DFT results

Formula, Space group, Case, Functional, Remark, Result
OH-terminated α-cristobalite SiO2(101) with 4.9 single Si-OH groups per nm², -, "band of the Si-O stretch of OH bonded to Si (mixed with the motion of the slab's own bonds; the higher in wavenumber of 2 such; 2 modes per cell) at the reacting site after the step O-SiMe3* + ZrCl4 → O-ZrCl3* + SiMe3Cl (earlier: SiMe3(NMe2) binds at O-H and loses NMe2 as HNMe2), A_cell = 1.6 nm²", DFT (PBEsol), not checked against measurements; the product may have lower forms, "integrated IR absorption intensity per cell, polarised along the surface normal 5.5 km/mol"
cubic Rh, Fm-3m, "free-standing (110) slab, 2.96 nm thick,, 22-layer slab", DFT (r2SCAN), "magnetic here, unlike the bulk, perhaps spuriously; functionals differ widely on its moments", highest atom-resolved magnetic moment 0.79 μB; lowest site magnetic moment (largest moment taken as positive) -0.04 μB; net total of the atom-resolved magnetic moments (22-atom cell) 2.62 μB
Al8SbAs7, F-43m, "La on Al's site, an ordered alloy, on the 16e site with 4 As neighbours at a mean 2.48 Å, with the pure elements as reservoirs", r2SCAN with HSE06 band edges, a lower state may be missing; not converged with the cell's size; not checked against measurements, defect formation energy E^f for a mid-gap Fermi level -0.18 eV; stable charge state q at midgap E_F 0.00 e
"aqueous oxidation of the Si-H bond of SiH-H on an edge of a ten-atom cage cut from silicon and capped with H, as on a (100) face (a cluster model of silicon) by H2O2 with F⁻", -, "3 additional explicit water molecules, 1 M preassociated etchant, stepwise oxidation", PBE0-D3(BJ)/SMD//B3LYP-D4, this method missed its lab check, Gibbs energy of activation at 25 °C taken as the largest increase from the reactants or any preceding minimum 109.0 kJ/mol; log10(k_Eyring/s⁻¹) per bond at 25 °C with 1 mol/L pre-associated etchant -6.3